First-principles data

Crystal  Case  Functional  Remark  Result
OSiO/Mo(110) adsorption system  -  rev-vdW-DF2  this method missed its lab check  ΔE_form with H2O, SiH4 and H2 gases as the energy reference -3.30 eV
Al-doped Si3Ge (P-4m2, 6.25% of Ge sites substituted, 7.5×10²⁰ cm⁻³)  ordered alloy, periodically repeated neutral dopants, lattice constants fixed at the undoped r2SCAN values, no SOC  r2SCAN meta-GGA  not checked against measurements  hole–dopant scattering potential (rms matrix element × cell volume) for states 0.57 Å⁻¹ apart and 0.32 eV from the band edge 77 eV Å³
Ni(CH3N(CH3)CH2C(CH3)O) surface species on NiAl(110) whose outermost layer consists of Al and Ni atoms  -  RPBE//rev-vdW-DF2  the same calculation in rev-vdW-DF2 missed its lab check  formation energy referenced to solid Ni and gas-phase CH4, H2O, NH3 and H2 6.64 eV
wurtzite ZnO with 4.17% of the anions replaced by S  supercell of Zn48O46S2, σ_ij = 0 for all components  r²SCAN+rVV10  not checked against measurements  electromechanical coupling factor kt² 8.2 %